Calculated properties

When a potassium interstitial (K_i) in zirconia in Pca2_1 is calculated with r2SCAN with HSE06 band edges + a polaron self-interaction correction (remark: a lower state may be missing; the carriers may be the host's own; the host's gap may be too narrow; the carriers probably lie mostly on the host's atoms), the (+1/0) charge transition level above the VBM is 4.25 eV and the (+1/0) charge transition level below the CBM is 1.25 eV.

We ran r2SCAN with HSE06 band edges on a rhodium-for-gallium substitution (RhGa) in cubic gallium arsenide (remark: spin-orbit coupling matters here, and is left out; less sure for a partly filled d or f shell) and found that its (+1/0) charge transition level above the VBM is 0.46 eV, its (+1/0) charge transition level below the CBM is 0.89 eV, its (0/-1) charge transition level above the VBM is 0.87 eV and its (0/-1) charge transition level below the CBM is 0.48 eV.

We ran dielectric-dependent range-separated hybrid r2SCAN on C_S in free-standing monolayer 1T-ZrS2 (remark: one charge is never the lowest in HSE06 (negative U); such values missed their lab check) and found that its (-1/-2) charge transition level above the VBM is 1.47 eV, its (-1/-2) charge transition level below the CBM is 1.38 eV and its vacuum-aligned ε(-1/-2) is -6.03 eV.

When a carbon-for-aluminum substitution (CAl) in rhombohedral lanthanum aluminate is calculated with G₀W₀@r2SCAN + r2SCAN relaxation energies (remark: r2SCAN misplaces the host's 4f levels; the host's gap may be too narrow; not converged with the cell's size; not checked against measurements), the (+1/0) charge transition level above the VBM is 4.46 eV and the (0/-1) charge transition level above the VBM is 4.51 eV.

We ran HSE06 + a hydrogenic model with r2SCAN's band mass on a silicon interstitial (Si_i) in rutile (titanium dioxide) (remark: a lower state may be missing; the host's gap is unsure; this method missed its lab check) and found that its (+4/+3) charge transition level above the VBM is 3.39 eV and its (+4/+3) charge transition level below the CBM is 0.02 eV.

When interstitial Ti in ScAl7N8 in Cm (an ordered alloy) is calculated with DD-RSH-CAM (remark: a lower state may be missing; less sure for a partly filled d or f shell; a charge may not be stable; this method missed its lab check), the (0/-3) charge transition level above the VBM is 5.74 eV and the (0/-3) charge transition level below the CBM is 0.27 eV.

When an arsenic-for-oxygen substitution (AsO) in magnesium aluminate spinel is calculated with DD-RSH-CAM (remark: the host's gap may be too wide; this method missed its lab check), the (+3/+1) charge transition level above the VBM is 4.04 eV, the (+3/+1) charge transition level below the CBM is 5.20 eV, the (+1/0) charge transition level above the VBM is 4.97 eV, the (+1/0) charge transition level below the CBM is 4.26 eV, the (0/-1) charge transition level above the VBM is 5.61 eV and the (0/-1) charge transition level below the CBM is 3.63 eV.

When a phosphorus-for-oxygen substitution (PO) in HZO in Cmmm (Wyckoff 4g, CN = 1 (Hf) + 2 (Zr), ⟨d⟩ = 2.10 Å) is calculated with DD-RSH-CAM (remark: an unsure finite-size correction; this method missed its lab check), the (+5/+3) charge transition level above the VBM is 3.91 eV and the (+5/+3) charge transition level below the CBM is 2.54 eV.

When an adatom of S on free-standing monolayer 1T-HfS2 is calculated with rev-vdW-DF2 (remark: one charge is never the lowest in HSE06 (negative U); such values missed their lab check), the (+2/+1) charge transition level above the VBM is -0.28 eV, the (+2/+1) charge transition level below the CBM is 1.50 eV, the vacuum-aligned ε(+2/+1) is -6.80 eV, the (+1/0) charge transition level above the VBM is -0.40 eV, the (+1/0) charge transition level below the CBM is 1.63 eV and the vacuum-aligned ε(+1/0) is -6.92 eV.

We ran HSE06 on a missing gallium atom (VGa) in beta-gallium oxide (Ga site surrounded by 4 O atoms averaging 1.84 Å away, m_tot(q = +1) = 2 μB, m_tot(q = 0) = 1 μB) (remark: the same atoms are lower as another defect; one charge is never the lowest (negative U)) and found that its (+1/0) charge transition level above the VBM is 1.70 eV and its (+1/0) charge transition level below the CBM is 2.51 eV.

We ran HSE06 on a scandium-for-tungsten substitution (ScW) in 2H-tungsten diselenide (remark: less sure for a partly filled d or f shell; a charge may not be stable; not checked against measurements) and found that its (-2/-3) charge transition level above the VBM is 1.50 eV and its (-2/-3) charge transition level below the CBM is 0.01 eV.

When a tungsten interstitial (W_i) in hexagonal lanthanum oxide is calculated with DD-RSH-CAM (remark: a lower state may be missing; spin-orbit coupling matters here, and is left out; less sure for a partly filled d or f shell; r2SCAN misplaces the host's 4f levels; an unsure finite-size correction; the host's gap may be too wide; this method missed its lab check), the (+6/+4) charge transition level above the VBM is 3.04 eV and the (+6/+4) charge transition level below the CBM is 3.24 eV.

We ran HSE06 on a scandium-for-hafnium substitution (ScHf) in monoclinic hafnium oxide (remark: less sure for a partly filled d or f shell; the host's gap may be too narrow; not checked against measurements) and found that its (+1/-1) charge transition level above the VBM is 0.90 eV and its (+1/-1) charge transition level below the CBM is 4.78 eV.

We ran HSE06 on a gold–aluminum defect pair (AuSi–AlSi) in c-silicon (spin-polarized, total moment 2 μB at charge state 0 and 1 μB at charge state -1) (remark: the spin is unsure) and found that its (0/-1) charge transition level above the VBM is 0.58 eV and its (0/-1) charge transition level below the CBM is 0.56 eV.

We ran DD-r2SCAN on a vacancy–carbon defect pair (VO–CO) in corundum (alumina) (ground-state configuration in each charge state) (remark: its two charges lie on unlike sites or axes; not checked against measurements) and found that its (+1/0) charge transition level above the VBM is 5.27 eV, its rate of change with pressure of ET − EV for the (+1/0) level is 2 meV/GPa and its ∂(E_CBM − ε(+1/0))/∂P is 48 meV/GPa.

We ran r2SCAN with HSE06 band edges + a polaron self-interaction correction on a tantalum-for-lead substitution (TaPb) in tetragonal lead titanate (remark: spin-orbit coupling matters here, and is left out; less sure for a partly filled d or f shell; the host's gap is unsure) and found that its (+3/+2) charge transition level above the VBM is 2.58 eV and its (+3/+2) charge transition level below the CBM is 0.48 eV.

When a tantalum-for-tin substitution (TaSn) in α-tin monoxide in P4/nmm is calculated with DD-RSH-CAM (remark: an unsure finite-size correction; spin-orbit coupling matters here, and is left out; less sure for a partly filled d or f shell; a charge may not be stable; the host's gap may be too wide; this method missed its lab check), the (+2/+1) charge transition level above the VBM is 0.18 eV and the (+2/+1) charge transition level below the CBM is 0.32 eV.

We ran HSE06 on Bi on Te's site in 2H-MoTe2 in P63/mmc (remark: spin-orbit coupling matters here, and is left out; may be too deep; not checked against measurements) and found that its (0/-1) charge transition level above the VBM is 0.17 eV and its (0/-1) charge transition level below the CBM is 1.04 eV.

We ran HSE06 on Ta on Mo's site in 2H-MoSe2 in P63/mmc (remark: spin-orbit coupling matters here, and is left out; may be too deep; less sure for a partly filled d or f shell; this method missed its lab check) and found that its (0/-1) charge transition level above the VBM is 0.17 eV and its (0/-1) charge transition level below the CBM is 1.24 eV.

When one extra Zn atom in amorphous SiC:H containing 42% H (lowest-energy site per supercell, averaged over supercells) is calculated with PBEsol on r2SCAN geometries (remark: not checked against measurements; the glass is a bond-switching model; charge or spin leaves the guest in some cells; a charge between them is left out, as it didn't stay on the guest), the (+2/0) charge transition level above the VBM is 0.03 eV.

We ran DD-PBE0 on r2SCAN geometries on an extra Al atom in hydrogenated amorphous silicon carbide (SiC:H) with 42% H (mean over cells' lowest sites) (remark: not checked against measurements; the glass is a bond-switching model) and found that its (+1/0) charge transition level above the VBM is 2.07 eV.

We ran HSE06 on Ru on Al's site in wurtzite AlN in P63mc (net spin 1 μB at charge +2 and 0 μB at charge +1) and found that its (+2/+1) charge transition level above the VBM is 0.85 eV and its (+2/+1) charge transition level below the CBM is 4.75 eV.

When Cl on S's site beside a vacancy of S in the same plane in free-standing monolayer 2H-WS2 is calculated with r2SCAN+rVV10 (remark: such values missed their lab check), the (+1/0) charge transition level above the VBM is 0.78 eV, the (+1/0) charge transition level below the CBM is 1.19 eV, the vacuum-aligned ε(+1/0) is -5.17 eV, the (0/-1) charge transition level above the VBM is 1.83 eV, the (0/-1) charge transition level below the CBM is 0.14 eV and the vacuum-aligned ε(0/-1) is -4.12 eV.

We ran HSE06 on Gd on Si's site in Si2CN4 in Aea2 (remark: the host's gap may be too narrow; not checked against measurements; 4f levels left out) and found that its (0/-1) charge transition level above the VBM is 0.87 eV and its (0/-1) charge transition level below the CBM is 4.94 eV.

We ran G₀W₀@r2SCAN + r2SCAN relaxation energies on an antimony-for-beryllium substitution (SbBe) in wurtzite beryllium oxide (remark: an unsure finite-size correction; the host's gap may be too narrow; not converged with the cell's size; not checked against measurements) and found that its (+3/+2) charge transition level above the VBM is 3.62 eV, its (+2/+1) charge transition level above the VBM is 3.88 eV and its (-2/-3) charge transition level above the VBM is 8.66 eV.

We ran DD-r2SCAN on F on C's site next to a vacancy of Si in 4H-SiC in P63mc (on the hexagonal site of C and the quasi-cubic site of Si, net spin 0 μB at charge -1 and 1 μB at charge -2, in a metastable form at charge -2) and found that its (-1/-2) charge transition level above the VBM is 2.83 eV and its (-1/-2) charge transition level below the CBM is 0.67 eV.

When an arsenic-for-gallium substitution (AsGa) in Al7GaN8 in Cm (ordered alloy) is calculated with r2SCAN with HSE06 band edges (remark: the host's gap may be too narrow), the (+2/0) charge transition level above the VBM is 3.25 eV and the (+2/0) charge transition level below the CBM is 1.98 eV.

When a silver-for-magnesium substitution (AgMg) in rock-salt magnesium oxide (ground-state configuration in each charge state) is calculated with DD-r2SCAN (remark: not checked against measurements), the (+1/0) charge transition level above the VBM is 2.62 eV, the rate of change with pressure of ET − EV for the (+1/0) level is 14 meV/GPa and the ∂(E_CBM − ε(+1/0))/∂P is 51 meV/GPa.

When a bismuth-for-indium substitution (BiIn) in zinc-blende indium phosphide is calculated with G₀W₀@r2SCAN + r2SCAN+rVV10 relaxation energies (remark: spin-orbit coupling matters here, and is left out; a charge may not be stable; not converged with the cell's size; not checked against measurements), the (+2/+1) charge transition level above the VBM is 0.26 eV.

When a tantalum-for-silicon substitution (TaSi) in α-silicon nitride (Wyckoff position 6c, coordinated by 4 N at an average distance of 1.74 Å) is calculated with DD-RSH-CAM (remark: spin-orbit coupling matters here, and is left out; less sure for a partly filled d or f shell; this method missed its lab check), the (+1/0) charge transition level above the VBM is 4.02 eV, the (+1/0) charge transition level below the CBM is 3.23 eV, the (0/-1) charge transition level above the VBM is 5.09 eV, the (0/-1) charge transition level below the CBM is 2.16 eV, the (-1/-3) charge transition level above the VBM is 6.14 eV and the (-1/-3) charge transition level below the CBM is 1.11 eV.

When amorphous SiBCN with 8% H and one added Cu atom (lowest-energy site per supercell, averaged over supercells) is calculated with r²SCAN (remark: not checked against measurements; the glass is a bond-switching model; the guest binds to a flaw of the glass in some cells; an electronic state is unsure), the (+2/+1) charge transition level above the VBM is 0.35 eV.

When an interstitial atom of Cl sitting inside the free-standing BiOCl monolayer is calculated with HSE06 (remark: the defect holds the carrier little better than the perfect sheet does; the same atoms are lower as another defect; such values missed their lab check), the (+2/+1) charge transition level above the VBM is 0.05 eV, the (+2/+1) charge transition level below the CBM is 3.72 eV and the vacuum-aligned ε(+2/+1) is -8.13 eV.